Computed values

Ti₅Mn₄Al intermetallic [P4/m, #83] was studied in r2SCAN, where its maximum atomic magnetic moment μ_max equals 1.81 μB, its magnetic polarization J equals 0.22 T and its spin polarization ratio at the Fermi energy (absolute value) equals 65 %. Within r2SCAN, the iron oxide FeO₃ [Im-3, #204] is found to have a bulk modulus B0 of 163 GPa.